Simulation summary

Task: estimate the PBEsol result for 3C-silicon carbide (remark: doubtful: it includes the strain energy of another functional's geometry).
Answer: structural energy difference relative to the P3m1 form -456.4 meV per atom